Computed values

* ordered W₀.₇₅Mo₀.₂₅S₂ in No. 187: r2SCAN+rVV10 heat of formation -0.9 eV per atom